Computed values

- TaGaO4 in I4_1md, tetragonal: r2SCAN m_e* 0.91 m₀
- Cu5AgSi in P4/mmm: HSE06 volume per atom 13.8 A^3/atom
- SnGe3SeTe3 in Pm, monoclinic, -0.5% equibiaxial strain in (001): r2SCAN+rVV10 unit cell dimension a 4.711 angstrom, unit cell dimension b 4.090 angstrom, c 11.65 angstrom, density 5.906 g cm⁻³, average nearest-neighbor distance ⟨d_NN⟩ 2.698 angstrom, min. Ge–1NN distance 2.517 angstrom
- Ru2Ge3 in P-4c2, at 6 GPa: WC calculated direct gap E_g,dir 0.299 eV; vs measured: Ru2Ge3 (high-temperature, P-4c2) at ambient pressure: band gap = 0.34 eV (thermal gap)
- wurtz-kesterite ZnCu2SiS4, -0.75% equibiaxial strain in (001): r2SCAN lowest q = 0 optical phonon frequency ν_opt (minus sign if imaginary) 68.90 cm-1, average ε_∞ 6.742, directionally averaged long-wavelength refractive index 2.597
- CuPdAsO in P4/nmm, tetragonal: HSE06 calculated bandgap energy 0.00 eV
- HfBa2Se4 in I4/mmm, tetragonal, +1% equibiaxial strain in (001): DD-RSH-CAM calculated direct gap E_g,dir 1.625 eV
- AsSeI in P21/m: LDA (remark: doubtful) harmonic average of the effective mass of holes over crystal directions 0.574 m₀
- Ca3SrO4 in Pm-3m, cubic: r2SCAN+D4 volume per atom 14.6 A^3/atom
- Cd2Ca3P4 in C2/m, monoclinic: PET-OMat-S (machine-learned potential) lowest q = 0 optical phonon frequency ν_opt (minus sign if imaginary) 74.15 cm-1
- ScNiBi in F-43m, on the lattice of YNiBi: HSE06 calculated bandgap energy 0.25 eV
- GaGeO3 in P-31m, trigonal: PBEsol (remark: doubtful) harmonic average of the effective mass of holes over crystal directions 0.472 m₀
- GaNiPt2 in P4/mmm, tetragonal, under +4.5% shear between [001] and [100]: PBEsol lowest q = 0 optical phonon frequency ν_opt (minus sign if imaginary) 68.23 cm-1
- InBNP in Pmc2_1, orthorhombic: MACE-MPA-0 (machine-learned potential) bulk modulus K 89 GPa
- NiPtMo2 in Cmmm, orthorhombic: MACE-MPA-0 (machine-learned potential) volume per atom 14.4 A^3/atom
- CdZn2SeS2 in Cc: PET-MAD-S 1.6 (machine-learned potential) formation energy from the elements -0.91 eV per atom